(111) face of bare copper, ordered monolayer of the carboxylic acid C3H6O2 (R-COOH → RCOO* + ½ H2, R = ethyl), surface density 5.21 molecules per nm², 2 in each cell by optB88-vdW on rev-vdW-DF2 geometries (remark: not checked against measurements; noisy by about 0.05 eV) -> work function of the uncoated surface 5.08 eV